crystal & space group & system & method & result \\
\hline
BiInO3 & R3c & - & hybrid DFT (HSE06) & heat of formation -1.33 eV/atom \\
MgNi2Cu3 & R-3m & (0001) surface, 12.5 Å film & DFT (r2SCAN) & WF 4.18 eV \\
Au$_2$Al & Pnma, no. 62 & (001) facet, 17.7 Å thick layer & DFT (r2SCAN) & surface energy per unit area 1.17 J/m2 \\
La2AsTe & P4/mmm & neutral As-on-Te antisite, 32-atom cell, from the pure elements & DFT (r2SCAN) & formation energy E$_f$ -0.44 eV \\